bare RuAl(110), ordered monolayer of the sulfonic acid C12H26O3S (R-SO3H → RSO3* + ½ H2, R = dodecyl), 3.19 molecules per nm², 2 per cell | optB88-vdW on rev-vdW-DF2 geometries (remark: not checked against measurements; r2SCAN+rVV10's magnetism here may be an artefact; noisy by about 0.05 eV) | work function of the uncoated surface: 4.92 eV
the gas-phase dissociation Al(OH)(Me-amd)2⁺ → Al(Me-amd)2⁺ + OH, Me-amd: N,N'-dimethylacetamidinato | ωB97M-V//ωB97X-D3(BJ) (remark: not checked against measurements) | dissociation energy at 0 K: 2.17 eV
TiSi (Pnma), dissolved Co, rich limits set by the pure elements or spontaneous vacancies, ignoring other compounds | PBEsol on r2SCAN geometries (remark: the same calculation in r2SCAN missed its lab check) | equilibrium activation energy of diffusion by Ti vacancies, from its most stable site (Ti-rich): 9.01 eV | equilibrium activation energy of diffusion by Si vacancies, from its most stable site (Ti-rich): 3.77 eV | equilibrium activation energy of diffusion by Ti vacancies, from its most stable site (Si-rich): 4.55 eV | equilibrium activation energy of diffusion by Si vacancies, from its most stable site (Si-rich): 6.14 eV
adsorbate-free W (110) facet, C atom (bonded to 2 F and C, and to W of the surface; one of 2 alike) of intact adsorbed hexafluorobutadiene, at a coverage of 0.88/nm² | r2SCAN on r2SCAN+rVV10 geometries (remark: at best metastable, as a reacted form is lower) | Bader charge of C (ground state): 0.78 e | Bader charge of C (with the core hole, counting its charge): 0.05 e | adsorbate's gain of Bader electrons with the core hole (which overstates the charge transfer): 0.85 | range of the initial-state C 1s shifts over the like atoms (highest less lowest): 0.08 eV
ZrN (Fm-3m), dissolved Ir, rich limits set by the pure elements or spontaneous vacancies, ignoring other compounds | DFT (r2SCAN) (remark: this method missed its lab check) | equilibrium activation energy of diffusion by Zr vacancies, from its most stable site (Zr-rich): 7.00 eV | equilibrium activation energy of diffusion by N vacancies, from its most stable site (Zr-rich): 3.35 eV | equilibrium activation energy of diffusion by Zr vacancies, from its most stable site (N-rich): 2.52 eV | equilibrium activation energy of diffusion by N vacancies, from its most stable site (N-rich): 7.73 eV
θ-Al2O3, substitutional Hf impurity at the Al site, charge 0, spin 1/2, on the Al site with 6 O at a mean 1.93 Å, about Cs symmetry, nucleus: Al with 6 O at 1.84 to 2.00 Å, 4.39 Å from the atom with the most spin | DD-PBE0 on HSE06 geometries | net spin on the atom (in its Voronoi cell): 0.007 electrons
rock salt Al0.75Sc0.25N with Si on 4.17% of the cation sites and C on 4.17% of the anion sites, stress-free, one quasi-random Al34Sc12Si2C2N46 cell | r2SCAN+rVV10 | volume per cation site: 18.19 Å³
amorphous oxide with a metal composition of In:Ga:Zn = 1:3:6, O atom (neighbours Zn at 1.89 Å (which has 4 O), Zn at 1.90 Å (4 O), Zn at 2.05 Å (4 O), Zn at 2.05 Å (4 O)), defect-free, melt-quenched sample 7, broadened by 1 eV, energy scale aligned to the experimental peak of ZnO | r2SCAN with a full core hole (remark: such values missed their lab check; a learned potential made the glass) | onset of the O K-edge absorption (where the cross-section reaches 0.25 Mb): 532.07 eV | centroid of the O K-edge absorption (over 528 to 548 eV): 538.98 eV | peak energy of the O K-edge absorption (1st of 3 peaks): 534.0 eV | peak energy of the O K-edge absorption (2nd of 3 peaks): 536.7 eV | peak energy of the O K-edge absorption (3rd of 3 peaks): 543.6 eV
rutile TiO2 (P42/mnm), Ga–Ga complex (Ga_Ti–Ga_Ti), charge -1, spin 1/2, about C2 symmetry, nucleus: O with 2 Ga at 2.04 Å and 1 Ti at 2.16 Å, with the most spin | hybrid DFT (HSE06) (remark: this charge is never the stable one) | net p spin on the atom (in its PAW sphere): 0.718 electrons
(In, F) co-substituted perovskite CaTiO3 (1 In on Ti sites and 1 F on O sites per 8 formula units), minimum-energy configuration among those examined, symmetry P1, at zero applied stress | r2SCAN+rVV10 (remark: not checked against measurements) | share of O in the valence band edge: 0.87 | share of In in the valence band edge: 0.08 | share of Ti in the conduction band edge: 0.95
amorphous oxide with a metal composition of In:Ga:Zn = 3:2:1, O atom (bonded to 2 In and 1 Ga; 3.11 Å from the defect) at an O vacancy holding one H (charge +1; as H on metal; the missing O was bonded to 3 In and 1 Ga; nearest metals In at 2.1 Å, In at 2.3 Å, In at 2.3 Å, Ga at 2.4 Å and Ga at 3.7 Å) | DFT (r2SCAN) (remark: not checked against measurements; a learned potential made the glass; without the cell's charged background, about 0.2 eV higher per unit of positive charge; with the core hole its sign may differ) | initial-state O 1s binding-energy shift (relative to its element's mean in the defect-free film): -0.74 eV | initial-state O 1s binding-energy shift (relative to the same atom without the defect): -0.11 eV
γ-InSe:As (R3m) with 6.25% of Se replaced by As (1.1 × 10^21 cm^-3), bulk layered crystal, periodic array of neutral dopants, site beside 3 In (in its layer's lower half, along z), at the undoped r2SCAN+rVV10 lattice, site symmetry 3m | r2SCAN on r2SCAN+rVV10 geometries (remark: not checked against measurements; another form is close in energy, and other methods may prefer it) | change from spin-orbit coupling in the Fermi level's depth in the band (undoped host with as many holes in rigid bands): 0.014 eV
Si3N4, recoiling N atom, β-Si3N4 structure, on a threefold axis, bonded to 3 Si, 182-atom cell at 0 K, kicked about 3° off [10-10], 6° from pointing at a bonded neighbour, on a line that passes 0.2 Å from the Si atom 1.7 Å ahead, one trajectory after a recoil of 46.9 eV | r2SCAN molecular dynamics | potential energy over the perfect crystal's (at 2.66 fs): 18.18 eV | potential energy over the perfect crystal's (at 3.6 fs): 31.52 eV | potential energy over the perfect crystal's (at 5.36 fs): 18.58 eV | potential energy over the perfect crystal's (at 8.2 fs): 6.02 eV | potential energy over the perfect crystal's (at 12.1 fs): 10.65 eV | potential energy over the perfect crystal's (at 17.09 fs): 12.98 eV
ZrHfO4 (Pc), F–Ta complex (F_O–Ta_Hf), polar orthorhombic phase, Hf and Zr in alternate (001) planes, charge -1, spin 1/2, on the O site with 2 Hf and 2 Zr at a mean 2.19 Å, about C1 symmetry, nucleus: Hf with 7 O at 2.09 to 2.29 Å, 3.32 Å from the atom with the most spin | PBEsol on HSE06 geometries (remark: hardly checked against measurements for such a metal; this charge is never the stable one; the isotropic part lacks core polarization) | isotropic ¹⁷⁷Hf hyperfine coupling a: -6.11 MHz | axial ¹⁷⁷Hf hyperfine coupling b (A∥ = a + 2b): 1.78 MHz
Si (Fd-3m), Re_Si at the 90° Shockley partial, Burgers vector 1/6⟨112⟩, line along ⟨110⟩, glide plane (111), core structure: glide set, with the double-period reconstruction, one defect per 15.4 Å of line | DFT (r2SCAN) | distance from Re to its nearest atom (at the core, charge -1): 2.31 Å | Löwdin charge of Re (at the core, charge -1): 0.10 e | distance of its best site from the core's centre (charge -1): 0.1 Å | excess Voronoi volume of its best site in the clean core (charge -1): 2.3 %
isolated Co adatom on 2 ML of pseudomorphic Pt on Ir(111) | DFT (PBEsol) (remark: the same calculation in r2SCAN+rVV10 missed its lab check on metal adatoms; the added element's arrangement is assumed) | adsorption energy from the free atom (negative if bound): -4.219 eV
conversion of surface-bound cyclo[CH(SiCl2)CHCHCHCH] to surface-bound cyclo[CH(SiCl)CHCHCHCH] and one chlorine adatom on the scandium/silicon-terminated (010) face of ScSi (cell edges c < a < b) | optB88-vdW//rev-vdW-DF2 (remark: not checked against measurements) | reaction energy (each species adsorbed separately): -0.24 eV
the gas-phase dissociation Ru(CO)4(PH3)⁻ (in loosely held pieces) → Ru(CO)4⁻ + PH3 | ωB97M-V//ωB97X-D3(BJ) (remark: not checked against measurements) | dissociation energy at 0 K: 0.13 eV
Sn–N bond cleavage in Sn(OH)3-NHSn(OH)3 (a cluster model of an oxidized tin nitride surface) by HCl in aqueous solution, 3 additional explicit water molecules, 1 M preassociated etchant, incoming ligand binds to the metal first | ωB97M-V/SMD//B3LYP-D4 (remark: this method missed its lab check; the metal has fewer neighbors than in many solids, so may react far more easily than its film; the metal may hold too few waters; ωB97M-V's barriers on metals are below measured ones; forms with a further bridge, which can be much lower, were left out) | Gibbs energy barrier at 25 °C (largest rise from the reactants or any minimum reached first): 71.0 kJ/mol | log10 of the Eyring rate per bond in s⁻¹ (25 °C, 1 mol/L of preassociated etchant): 0.4
TiZrPb2O6 (R3m), substitutional Ag impurity at the Pb site, substitutional site 3a, coordination number 9 with O ligands, mean bond length at the site 2.77 Å | DFT (r2SCAN) | Bader charge of the Ag atom (defect charge +1): 1.11 e | Bader charge of the Ag atom (defect charge -1): 0.67 e
bare (0001)-oriented Ru, band of the C-C stretch of CH bonded to two C and Ru (mixed with the bend of CH bonded to two C and Ru; the highest in wavenumber of 4 such; one mode per cell) at the reacting site after the step C5H5* → C5H4* + H* (earlier: Cp is adsorbed alone), supercell cross-section 1.0 nm² | r2SCAN+rVV10 (remark: not checked against measurements; the product may have lower forms) | infrared intensity (per cell, field normal to the surface): 0.0 km/mol
gas-phase conversion of Al(OH)2Cl to Al(OH)3 via protonolysis by H2O with release of HCl | ωB97X-D3(BJ) | Al-O distance (new bond in the first product): 1.69 Å | Al-O Mayer bond order (new bond in the first product): 1.23 | Hirshfeld charge on the Al in the first product: 0.72 e | H-Cl distance (new bond in the second product): 1.28 Å | H-Cl Mayer bond order (new bond in the second product): 0.99
reaction MoCp2Cl* → MoCp2* + Cl* on Mo(110) | rev-vdW-DF2 | Mo-Cl distance in the transition state (breaking bond): 3.77 Å | magnitude of the transition state's imaginary frequency (rigid slab): 55 cm-1 | net Bader charge on the adsorbate in the transition state: -2.61 e | zero-point correction to the forward barrier: -0.01 eV
gas-phase reaction Hf(CH3O)3Cp + Si(OH)3(Si(OH)3) → Hf(Si(OH)3)(CH3O)2Cp + Si(OH)3(OCH3), second reactant: a molecular model of an oxygen vacancy, which is an Si-Si bond; surface modeled: silica | ωB97M-V on a saddle from the learned potential OrbMol-v2 (remark: not checked against measurements; DFT didn't confirm this saddle) | transition-state electronic energy relative to the separated reactants (singlet path, step 2 of 2): -27.6 kJ/mol
iodine loss from adsorbed SiI3CH3 (SiI3CH3* → SiI2CH3* + I*) on the Mo/Si-terminated (110) slab of tetragonal MoSi2 | rev-vdW-DF2 (remark: not checked against measurements) | reaction energy (each species adsorbed separately): -0.71 eV
O-site vacancy in 3:1 In:Ga amorphous oxide (cation atomic ratio), realization no. 6 of the 180-atom cell | DD-PBE0 + transition-state theory with r2SCAN prefactors (remark: a learned potential made the glass; not checked against measurements; corrected for the glass's own relaxation) | log10 of the diffusivity's Arrhenius prefactor in cm²/s (charge +2, 100 to 400 °C): -1.1
amorphous In-Ga-O with In:Ga = 2:1, Ga atom (neighbours O at 1.83, 1.83, 1.87 and 1.94 Å; nearest metal In at 3.20 Å), quenched structure 7, no defects | r2SCAN ΔSCF (remark: not checked against measurements; a learned potential made the glass) | core-level Ga 2p binding-energy shift (relative to its element's mean in the defect-free film): 0.06 eV
a Si dangling bond (backed by two Si and one O) with added OH near the interface of HfO2/SiO2 on Si(001), 0.5 Å into the Si from interface 4, the lower (001) face of Si against SiO2 | DFT (r2SCAN) (remark: one site in one model; the site was built around H, so may be tight; a lower structure may be missing; not checked against measurements) | passivation reaction energy (negative if exothermic) exchanging atoms with O2 molecules and H2 molecules (Fermi level at mid-gap of Si): -4.81 eV | passivation reaction energy (negative if exothermic) from H2O, releasing 1/2 H2 (Fermi level at mid-gap of Si): -2.32 eV
Si vacancy near the interface of nitrided SiO2 on Si(110), d = 2.7 Å into Si from interface 1, 4 bonded Si neighbours | TASK (remark: one site in one model; a nearby site is lower; a lower state of another sort isn't counted; the defect moves or rebonds away from this site; includes a wider rearrangement of the stack; its rebonding leaves an atom further out short of a bond; not converged with the cell's size; the same calculation in HSE06 missed its lab check) | effective correlation energy U (charge +1): 0.45 eV | effective correlation energy U (charge 0): 1.12 eV
bare monoclinic ZrO2(-111), F atom (bonded to C, and to Zr of the surface; F-C 1.49 Å, F-surface Zr 2.51 Å) of intact adsorbed hexafluorobutadiene, coverage 0.75 per nm² | HSE06 ΔSCF on r2SCAN+rVV10 geometries (remark: not checked against measurements; at best metastable, as a reacted form is lower) | core-level F 1s binding-energy shift (relative to F bonded to C in gaseous C4F6, 1.35 Å from its heavy neighbour): -3.11 eV
gaseous GeH2F, name: fluorogermyl radical | binary-encounter-Bethe (BEB) theory on G0W0 levels//ωB97X-D3(BJ) (remark: not checked against measurements) | total electron-impact ionization cross section at 70 eV: 5.20 Å² | total electron-impact ionization cross section at 100 eV: 5.11 Å² | total electron-impact ionization cross section at 200 eV: 4.15 Å² | total electron-impact ionization cross section at 500 eV: 2.49 Å² | total electron-impact ionization cross section at 1000 eV: 1.53 Å²
a single Co adatom on Cu(111) with Pb in a quarter of its top layer | transition-state theory on r2SCAN+rVV10 (remark: not checked against measurements; the added element's arrangement is assumed; the prefactor is assumed, and may be tenfold off) | rate per path of exchange with a surface atom (25 °C): 5.2e-06 s⁻¹ | rate per path of exchange with a surface atom (100 °C): 0.019 s⁻¹ | rate per path of exchange with a surface atom (250 °C): 220 s⁻¹ | rate per path of exchange with a surface atom (400 °C): 40000 s⁻¹